Computed values

Within r2SCAN meta-GGA, the oxygen 1s core state in Ti3RuO8 (#71) (reference: IrO2, in space group 136) is found to have a binding energy from the Fermi level of 529.26 eV, a binding energy shift of -0.74 eV, an initial state part of the shift of -1.24 eV and a screening part of the shift of 0.50 eV.
Within r2SCAN meta-GGA, the oxygen 1s core state in iron(II,III) oxide (#74) (reference: IrO2, in space group 136) is found to have a binding energy from the Fermi level of 529.83 eV, a binding energy shift of -0.17 eV, an initial state part of the shift of -0.27 eV and a screening part of the shift of 0.10 eV.